DFT results

PET-OMAD-S (machine-learned potential) run on Ta2Zr in C2/m finished: volume = 19.0 Å³/atom